Q: What does PBEsol give for Co2NiPt2Cu (I4/mmm)?
A: The bulk modulus B_0 is 234 GPa.

Task: estimate the BLYP result for Ga2AlPSb2 (I-4m2) (remark: doubtful: it includes the strain energy of another functional's geometry).
Answer: formation energy from the elements -0.27 eV per atom

Q: What does HSE06 give for CaGaH5 (F-43m)?
A: The min. optical phonon freq. at Γ (imag. as negative) is -99.74 cm^-1.

Q: What does HSE06 give for Rb2NaCdF6 (Fm-3m)?
A: The min. optical phonon freq. at Γ (imag. as negative) is -92.76 cm^-1.

Q: What does r2SCAN give for Au5Al (P4/mmm) (in the Pt5Al lattice)?
A: The basal-plane resistivity due to electron-phonon scattering at 300 K is 4.141 micro-ohm cm, the c-axis electron-phonon resistivity at 300 K is 5.272 micro-ohm cm, the λ_ep is 0.220 and the electron MFP at 300 K is 25.24 nm.

Task: estimate the LDA result for BaGa2Si2 (P-3m1) (in the BaAl2Si2 lattice).
Answer: density of states N(E) averaged over approximately E_F ± 0.2 eV 0.253 states/eV per atom

Task: estimate the PBEsol result for HfAuNiZn (F-43m) (remark: without LO-TO splitting).
Answer: maximum zone-center phonon frequency (no LO-TO splitting) 157 cm^-1

Task: estimate the SOGGA result for NbWAl (I4mm) (in the VWAl lattice).
Answer: calculated band-gap energy 0.00 eV

Q: What does r2SCAN give for ScZrSi2P2 (P4mm) (in the ScZrSi2As2 lattice) (remark: doubtful)?
A: The density of states N(E) averaged over approximately E_F ± 0.2 eV is 0.484 states/eV per atom.

Q: What does HSE06 give for Ba2SrAs2 (P-3m1) ((0001) in-plane biaxial strain of -0.75%)?
A: The atomic volume is 36.3 A^3/atom.

Task: estimate the r2SCAN+rVV10 result for In2BaCl2Br2 (C2/m).
Answer: CBM effective mass 0.52 m₀

Task: estimate the rev-vdW-DF2 result for Pb3MgGeTe5 (R3m) (remark: doubtful: the cell isn't fully relaxed).
Answer: atomic volume 32.6 A^3/atom